DFT results

Task: estimate the PET-MAD-S 1.6 (machine-learned potential) result for trigonal ordered ZnSe0.5Te0.5 (P3m1) ((11-20)-plane biaxial strain: -0.5%).
Answer: wavenumber of the lowest-lying optical phonon at the Brillouin zone centre (negative if imaginary) 50.28 1/cm

Task: estimate the DFT-r2SCAN result for antifluorite Na2O (+2.4% axial strain in the [111] direction).
Answer: wavenumber of the lowest-lying optical phonon at the Brillouin zone centre (negative if imaginary) 240.5 1/cm, average high-frequency dielectric constant 2.873 and zero-frequency electronic refractive index (directional average) 1.695

Q: What does DFT-PBEsol give for beta-LiAl (Fd-3m)?
A: The wavenumber of the lowest-lying optical phonon at the Brillouin zone centre (negative if imaginary) is 273.6 1/cm.

Q: What does r2SCAN+D3(BJ) give for t-Te?
A: The wavenumber of the lowest-lying optical phonon at the Brillouin zone centre (negative if imaginary) is 88.34 1/cm.

Q: What does DFT-PBEsol give for CuBS2 (I-42d) (+1.2% biaxial strain in the (001) plane)?
A: The wavenumber of the lowest-lying optical phonon at the Brillouin zone centre (negative if imaginary) is 94.98 1/cm, the average high-frequency dielectric constant is 8.512 and the zero-frequency electronic refractive index (directional average) is 2.917.

Task: estimate the PET-MAD-S 1.6 (machine-learned potential) result for hexagonal ScTaP2 (P6_3/mmc).
Answer: wavenumber of the lowest-lying optical phonon at the Brillouin zone centre (negative if imaginary) 75.59 1/cm

Q: What does DFT-PBE give for TiSiC2 (P63mc)?
A: The wavenumber of the lowest-lying optical phonon at the Brillouin zone centre (negative if imaginary) is 81.67 1/cm.

Q: What does DFT-PBE give for orthorhombic ordered NbAs0.5P0.5 (Imm2)?
A: The wavenumber of the lowest-lying optical phonon at the Brillouin zone centre (negative if imaginary) is 154.4 1/cm.